Ni<sub>2</sub>AgSn (Fm-3m, #225), lattice fixed to that of Ni<sub>2</sub>MnSn / PBEsol / magnetization M 0.00 μ_B/atom
K<sub>2</sub>Co<sub>2</sub>O<sub>3</sub>F<sub>2</sub> (Cm, #8) / PBE+U / average volume per atom 17.3 Å³ per atom
CdPbSe<sub>2</sub> (P-6m2, #187) / revTPSS / DOS within ~0.2 eV of E<sub>F</sub> 0.298 states/eV per atom
In<sub>2</sub>SeS (P-6m2, #187) / PBE+D3 / electron effective mass 0.10 m_0